Calculated properties

* 4H-SiC (P63mc), Al on Si's site, 4H polytype, charge 0, spin 1/2, on the hexagonal site of Si, about C1 symmetry, nucleus: C with 4 Si at 1.89 to 1.90 Å, 6.07 Å from the atom with the most spin: r2SCAN on HSE06 geometries (remark: the cell is far too small for this state; sensitive to the k-mesh; rough, as it's sensitive to the k-mesh; in a test radical the isotropic part was over 25% off the all-electron value) isotropic ¹³C hyperfine coupling constant 5.88 MHz, axial component b of the carbon-13 hyperfine tensor (A∥ = a + 2b) 4.38 MHz